Calculated properties

hydroxylated monoclinic HfO2(-111), with 2.3 terminal OH and 2.3 bridging OH per nm², C atom (in C4H10Ga; bonded to 3 H and C; 2.0 Å above the adsorbate-free surface's top heavy atom) of the adsorbed product of the step O-H* + GaEt3 → O-GaEt2* + C2H6, coverage 0.76 per nm² / HSE06 ΔSCF on r2SCAN+rVV10 geometries (remark: its lab check passed, but had no case like this; the product may have lower forms) / BE(C 1s) relative to E$_{vac}$ of the surface prior to adsorption (single-line experimental calibration) 289.56 eV